First-principles data

CoGeS (P21, No. 4) | r²SCAN | shear elastic modulus: 105 GPa | elastic modulus: 251 GPa | Poisson's ratio: 0.20 | mass density: 6.33 g/cc | bulk modulus (K): 137 GPa | elastic anisotropy (universal index): 0.32
SrPt3Ge (Cmcm, No. 63) | r²SCAN | shear elastic modulus: 32.2 GPa | elastic modulus: 89.4 GPa | Poisson's ratio: 0.39 | mass density: 12.8 g/cc | bulk modulus (K): 132 GPa | elastic anisotropy (universal index): 1.8